Simulation summary

Calculations on neutral scandium on the gallium site (Sc_Ga) (site 1 of 2) in AuGa3Sc4 (P4/mmm) (32-atom cell) with PBEsol yield a density of states within about 0.4 eV of the Fermi level of 0.805 states/eV per atom.

Calculations on AlY4Zn (P4/mmm) with mBEEF yield a theoretical band gap of 0.00 eV.

With HISS, we obtain for a thin (10-11)-oriented layer of yttrium disilicide (about 8 Å thick, with Sn for the outermost Si) a work function of 4.12 eV.

Calculations on a neutral Sn vacancy (10-fold site) in PdNi2Sn4 (R-3m) (28-atom cell, from the pure elements) with r2SCAN yield a formation energy of 1.41 eV.

With PBEsol, we obtain for the (100) surface of Mn2Pt5Zn (Pbam) (5.4 Å film) a spin polarisation near the Fermi level of 29.30 % and a largest spin moment on one atom of 3.957 μB.

With r2SCAN+D3(BJ), we obtain for silicon replacing nitrogen (Si_N) (6-fold site) in wurtsalt N2ZnZr (1 in 18) a net spin moment of the cell of 1 μB and a largest spin moment on one atom of 0.268 μB.

With WC, we obtain for Sn substituting for Nb in CrNbCN (R3m) (1 in 7) a density of states within about 0.4 eV of the Fermi level of 0.387 states/eV per atom, a spin polarisation near the Fermi level of 18.03 %, a net spin moment of the cell of 14.6 μB and a largest spin moment on one atom of 2.398 μB.

With r2SCAN, we obtain for Ga4NAs2Sb (I-42m) a lattice constant a of 5.524 Å and a lattice constant c of 10.70 Å.

With r2SCAN, we obtain for the (100) facet of AgCu9 (Cmmm) (3.6 Å film) a work function of 4.64 eV.

With HSEsol, we obtain for a thin (001)-oriented layer of Co2Ni (about 10 Å thick ({100} on the underlying cubic axes), with Ru for the outermost Co) a theoretical band gap of 0.00 eV.

With PBEsol, we obtain for chlorine replacing sulfur (Cl_S) (next to 2 Hf and 1 Zr) in a sheet of HfS6TiZr (3.33% Cl) a theoretical widest gap near the Fermi level of 0.662 eV and a theoretical gap between filled and empty levels of 0.000 eV.

With SCAN+rVV10, we obtain for the (100) surface of CdHg4Se4Te (I-4m2) (6.6 Å film) an electron affinity of 4.66 eV.

Calculations on a neutral nitrogen vacancy (V_N) (next to 2 Hf and 4 Zr) in Hf2N3Zr2 (P-1) (28-atom cell) with HSE06 yield a density of states within about 0.4 eV of the Fermi level of 0.317 states/eV per atom.

Calculations on tin replacing aluminum (Sn_Al) in AlNb6Pt (Pm-3) (1 in 4) with HSE06 yield a substitution energy of 0.27 eV.

Calculations on the (010) facet of MoN2Zr (Pnma) (6.1 Å film) with r2SCAN yield a work function of 3.67 eV.

With optB86b-vdW, we obtain for MnP-type platinum monosilicide a density of states within about 0.4 eV of the Fermi level of 0.247 states/eV per atom.

Calculations on Mo4Nb2W3 (P-3m1) with HSEsol yield a theoretical band gap of 0.00 eV.

Calculations on a neutral hydrogen interstitial defect (H_i) in B4GaP4Sb (I-4) (30-atom cell, from the pure elements) with SevenNet-l3i5 (machine-learned potential) yield a formation energy of 0.73 eV.

With r2SCAN+rVV10, we obtain for the (010) surface of NbCo (Pnma) (5.9 Å film) a surface energy of 3.01 J/m2.

With r2SCAN, we obtain for the (100) facet of NbNi8 (I4/mmm) (15.0 Å film) (remark: doubtful) a work function of 4.64 eV.

With PBEsol, we obtain for Ga substituting for Al (next to 9 Al, 2 Mo and 3 Ru) in MoRuAl4 (Cmmm) (1 in 24) a density of states within about 0.4 eV of the Fermi level of 0.845 states/eV per atom.

With vdW-DF3-opt2, we obtain for bismuth replacing niobium (Bi_Nb) (site 2 of 2) in niobium(IV) selenide (P63/mmc) (1 in 12) a density of states within about 0.4 eV of the Fermi level of 0.577 states/eV per atom.

With HSE06, we obtain for the (110) facet of Pd2TiZn3 (P4mm) (9.0 Å film) a net magnetic moment of 0.16 μB/atom.

With r2SCAN+SOC, we obtain for the (100) facet of P2Ru2Sc (I4/mmm) (4.0 Å film) a density of states within about 0.2 eV of the Fermi level of 0.786 states/eV per atom.

Calculations on a neutral helium interstitial defect (He_i) in antimony sulphoiodide (C2/m) (36-atom cell, from the pure elements) with r2SCAN+D3(BJ) yield a formation energy of 0.37 eV.

With PET-OMat-S (machine-learned potential), we obtain for CoPdSi (P4/nmm) a volume of 12.9 Å³/atom.

Calculations on I substituting for Te (site 1 of 2) in Ag2In2SeTe3 (C2) (1 in 12) with r2SCAN yield a theoretical widest gap near the Fermi level of 0.465 eV and a theoretical gap between filled and empty levels of 0.000 eV.

Calculations on the (10-10) facet of AgCePb (P63mc) (8.4 Å film) with PBEsol yield a mean distance to the nearest neighbour of 2.965 Å, a distance between the film's outermost nuclei of 7.099 Å and a shortest distance between two atoms of 2.860 Å.

Calculations on the (110) facet of ordered Sc0.5Al0.5N (P4/nmm) (10.8 Å film) with HSEsol yield a theoretical smallest direct gap of 1.851 eV.

Calculations on Rh2O3(II)-type aluminum(III) oxide with r2SCAN yield a theoretical band gap of 6.60 eV. As measured, Al2O3 (α, R-3c) has a band gap of 8.8 eV (300 K).

With r2SCAN, we obtain for Co2Ti13 (P-1) a lattice constant a of 5.424 Å, a lattice constant b of 6.890 Å and a lattice constant c of 7.509 Å.

With PET-OMAD-S (machine-learned potential), we obtain for boron replacing carbon (B_C) in C3OSc8Se3 (R-3m) (1 in 6) a substitution energy of 1.13 eV.